{"compound": "clean tetragonal SrTiO3(001) with SrO as the outermost layer", "system": "etch step COF2(g) → COF (on 1 O and 2 Sr) + F (on 3 Sr and 1 Ti) (COF2 breaking its C-F bond), 1.21 nm² supercell", "method": "RPBE//r2SCAN+rVV10", "remark": "not checked against measurements", "ΔE_rxn (separated reactants → product) [eV]": -3.43}
{"compound": "Ni2Si", "space_group": "Pnma", "system": "carbon interstitial, lowest-energy site, C coordinated by 2 Si and 4 Ni, C referenced to diamond", "method": "r2SCAN+rVV10 on rescaled r2SCAN geometries", "remark": "not checked against measurements", "E_sol (no ZPE) [eV]": 2.84}
{"compound": "reaction Al(iPr-amd)(CH3)2* → Al(iPr-amd)(CH3)* + CH3* on Al/Co-terminated CoAl(110)", "system": "iPr-amd: N,N'-diisopropylacetamidinate", "method": "RPBE//rev-vdW-DF2", "transition-state level on the energy profile, with the gas-phase reactant as zero [eV]": 1.34}
{"compound": "otherwise H-covered Si(110)", "system": "band of the Ge-H stretch of GeH bonded to three Si (one mode per cell) at the reacting site before the step Cl* + H* → HCl(g) (at two bonded surface atoms (Si-Cl and Ge-H)), 1.3 nm² cell", "method": "r2SCAN+rVV10", "remark": "not checked against measurements; this method's intensities are noisy on Si and Ge, and weak ones by twofold or more", "IIR per cell (E ⊥ surface) [km/mol]": 13}